Calculated properties

crystal & system & functional & remark & energy of the transition state less that on the clean surface, both relative to the gas [eV] \\
\hline
the reaction Rh(acac)(cod)* → Rh(CH3C(O)CHC(CH2)O)(cod)* + H* on Rh(111) precovered with 7.6 O per nm² & 1.57 nm² cell, acac: acetylacetonate, cod: 1,5-cyclooctadiene & optB88-vdW//rev-vdW-DF2 & the same calculation in rev-vdW-DF2 missed its lab check on clean surfaces' barriers; the layer has a lower arrangement that the search missed; the layer rearranges into a higher form than its reference, and a lower one may exist; the search may have missed a lower arrangement of the layer & 1.32 \\
reaction Ir(cod)(Cp)* → Ir(cod)* + (Cp)* on Ir(111) precovered with 7.4 O per nm² & 1.61 nm² cell, cod: 1,5-cyclooctadiene & r2SCAN+rVV10//rev-vdW-DF2 & the same calculation in rev-vdW-DF2 missed its lab check on clean surfaces' barriers; DFT didn't follow the whole path; the clean surface's value is doubtful; it binds differently on the clean surface & 0.51 \\
the reaction NiCp(NO)* → Ni(NO)* + (Cp)* on Si-terminated NiSi2(111) precovered with 7.8 Cl per nm² & 1.15 nm² cell & optB88-vdW//rev-vdW-DF2 & the same calculation in rev-vdW-DF2 missed its lab check on clean surfaces' barriers; the surface itself rearranges; the layer rearranges into a higher form than its reference, and a lower one may exist; the clean surface was searched harder than the layer; only an estimate, as no saddle converged; it binds differently on the clean surface & 1.84 \\
the reaction H2* → 2 H* on Mo(110) precovered with 1.7 PhMe per nm² & 1.75 nm² cell & r2SCAN+rVV10//rev-vdW-DF2 & the same calculation in rev-vdW-DF2 missed its lab check on clean surfaces' barriers; the search may have missed a lower arrangement of the layer; the clean surface's cell may differ in width & 0.02 \\
dissociation of adsorbed HCOOH into HCOO* and H* on Ru(0001) bearing 1.3 1,5-cyclooctadiene per nm² & 1.59 nm² cell, cod: 1,5-cyclooctadiene & RPBE//rev-vdW-DF2 & the clean surface's cell may differ in width & 0.02 \\
reaction SiH2Cl2* → SiHCl2* + H* on Si-terminated CoSi2(111) precovered with 2.7 Me-amd per nm² & 1.49 nm² cell, Me-amd: N,N'-dimethylacetamidinate & r2SCAN+rVV10//rev-vdW-DF2 & the same calculation in rev-vdW-DF2 missed its lab check on clean surfaces' barriers; the layer has a lower arrangement that the search missed; the clean surface's cell may differ in width; the clean surface's value is doubtful; it binds differently on the clean surface & -0.31 \\
reaction Ni(tmeda)Cl2* → NiCl2* + tmeda* on Ni/Si-terminated NiSi(111) precovered with 2.6 Si per nm² & 1.54 nm² cell, tmeda: tetramethylethylenediamine & RPBE//rev-vdW-DF2 & the saddle has no imaginary mode on a rigid slab; the surface itself rearranges; the clean surface's value is doubtful; DFT didn't follow the whole path; may be bound too weakly, as this method favours another spin; further bonds break past the saddle; it binds differently on the clean surface & 0.56 \\
SiH$_3$CH$_3$(ads) → SiH$_2$CH$_3$(ads) + H(ads) on NbSi$_2$(10$\bar{1}$2) (Si termination, Br precoverage 6.5 nm⁻²) & lateral cell area: 1.53 nm² & optB88-vdW//rev-vdW-DF2 & the same calculation in rev-vdW-DF2 missed its lab check on clean surfaces' barriers; the surface itself rearranges; it binds differently on the clean surface & 1.16 \\
SiH$_3$N(CH$_3$)$_2$* → N(CH$_3$)$_2$* + SiH$_3$* on F-precovered, Si-terminated TaSi$_2$(10$\bar{1}$2) (15.7 F/nm²) & lateral cell area: 1.53 nm² & r2SCAN+rVV10//rev-vdW-DF2 & the same calculation in rev-vdW-DF2 missed its lab check on clean surfaces' barriers; the layer has a lower arrangement that the search missed; the barrier may be too high, as the path starts above the reactants' lowest state; the surface itself rearranges; counts from the reactant's rearranged layer; the top may be too high, as its layer is in a higher form than the reactant's; the search may have missed a lower arrangement of the layer; may include a further rebuilding of the surface; only an estimate, as no saddle converged; it binds differently on the clean surface & 2.67 \\
the reaction NiCp(NO)* → Ni(cyclo[CCHCHCHCH])(NO)* + H* on Al/Ni-terminated NiAl(110) precovered with 12.8 Al per nm² & 0.94 nm² cell & rev-vdW-DF2 & this method missed its lab check on clean surfaces' barriers; the surface itself rearranges; the barrier may be too low, as DFT didn't follow the whole path; it binds differently on the clean surface & -1.11 \\
AlH(CH$_3$)$_2$* → AlH(CH$_3$)* + CH$_3$* on I-precovered, Al-terminated Al$_3$Ti(110) (6.4 I/nm²) & lateral cell area: 1.4 nm² & RPBE//rev-vdW-DF2 & the layer has a lower arrangement that the search missed; the surface itself rearranges; counts from the reactant's rearranged layer; it binds differently on the clean surface; the clean surface's value is doubtful & 1.61 \\
WCl$_6$(ads) → WCl$_5$(ads) + Cl(ads) on WSi$_2$(112) (tetragonal, Si termination, I precoverage 4.8 nm⁻²) & lateral cell area: 1.24 nm² & optB88-vdW//rev-vdW-DF2 & the same calculation in rev-vdW-DF2 missed its lab check on clean surfaces' barriers; the saddle has no imaginary mode on a rigid slab; the layer rearranges into a higher form than its reference, and a lower one may exist; it binds differently on the clean surface & 2.03 \\
dissociation of adsorbed SiHCl$_3$ into SiHCl$_2$* and Cl* on Si-terminated TiSi$_2$(111) (C54 structure) bearing 10.3 Cl atoms per nm² & lateral cell area: 1.36 nm² & rev-vdW-DF2 & this method missed its lab check on clean surfaces' barriers; the layer has a lower arrangement that the search missed; the surface itself rearranges; counts from the reactant's rearranged layer; the top may be too high, as its layer is in a higher form than the reactant's; may include a further rebuilding of the surface; the clean surface's value is doubtful & 1.63 \\